Computed values

At the r2SCAN+U level, MnGaTaO6 (space group P42nm) shows a nearest-neighbour bond length d(Mn–O) of 1.90 Å, a nearest-neighbour bond length d(Ga–O) of 1.95 Å and a nearest-neighbour bond length d(Ta–O) of 1.97 Å.